## YHfGe (P4/nmm), Ti substituting for Hf, 1 in 8
DFT-r2SCAN results
substitutional energy: -0.09 eV

## ordered BeSe₀.₂₅Te₀.₇₅ (P4̄m2), P_Se, 1 of 8 replaced
BEEF-vdW results
remark: doubtful
substitutional energy: 1.63 eV

## 4Hb-TaSe₂ (P6₃/mmc), O_Se (site 2 of 2), 1 of 24 replaced
SevenNet-0 (machine-learned potential) results
remark: doubtful: it includes the strain energy of another functional's geometry
substitutional energy: -2.21 eV

## Sc₆IrTe₂ (P31m), Cl_Te, 1 of 12 replaced
DFT (LDA) results
remark: doubtful: it includes the strain energy of another functional's geometry
substitutional energy: 0.40 eV

## Mg₄Au₅Cu (P4/mmm), Cd_Mg (8-fold site), 1 of 16 replaced
MS-PBEl results
remark: doubtful: it includes the strain energy of another functional's geometry
substitutional energy: 0.91 eV

## CdHg3ZnSe5 (Imm2), As substituting for Se (site 4 of 5), 1 in 15
PET-MAD-S 1.6 (machine-learned potential) results
substitutional energy: 1.47 eV

## Ti₂TaGe (P4/mmm), In_Ge, 1 of 8 replaced
DFT-PBEsol results
substitutional energy: 1.40 eV

## Sn₅Ge₇ (P3m1), B_Ge (site 1 of 7), 1 of 21 replaced
DFT-r2SCAN results
remark: doubtful
substitutional energy: 1.72 eV

## NbIr₂Co (P4/mmm), Fe_Co, 1 of 8 replaced
DFT-r2SCAN results
remark: doubtful: the cells may be in different spin or electronic states, so their differences needn't come from the stated change
substitutional energy: 0.52 eV

## Ni3C (R-3c), Be substituting for Ni, 1 in 24
DFT-PBEsol results
substitutional energy: 0.20 eV

## chalcopyrite ZnSiP₂, Mn_Si, 1 of 10 replaced
DFT-PBEsol results
substitutional energy: 1.66 eV

## Au₃NbTe₄ (P4̄3m), Bi_Te, 1 of 16 replaced
DFT (LDA) results
remark: doubtful: it includes the strain energy of another functional's geometry
substitutional energy: 1.08 eV

## ZrCu₄Al₈ (C2/m), Ga_Al (12-fold site), 1 of 16 replaced
DFT-r2SCAN results
substitutional energy: 0.28 eV

## Ba4Zn3Ge (Pmm2), Sn substituting for Ge, 1 in 4
vdW-DF2 results
remark: doubtful: it includes the strain energy of another functional's geometry
substitutional energy: -0.16 eV

## δ-AuSn (P6₃/mmc), Mo_Au, 1 of 16 replaced
DFT-PBEsol results
substitutional energy: 1.76 eV

## ordered In₀.₅Ga₀.₃₇₅Al₀.₁₂₅Sb (Cm), Sn_Ga (site 2 of 3), 1 of 6 replaced
r²SCAN+rVV10 results
remark: doubtful
substitutional energy: 0.75 eV